DFT results

We ran DFT (r2SCAN) on Os_Si in beta-silicon nitride in P6_3/m, no. 176 (total magnetic moment 0 μB for q = -2 and 1 μB for q = -3) (remark: one charge is never the lowest (negative U); the spin is unsure; such values missed their lab check) and found that its full width at half maximum of the emission band at 0 K for electron capture at charge -2 is 0.48 eV and its spectral width of the emission at T = 0 K (h⁺ capture, initial q = -3) is 0.54 eV.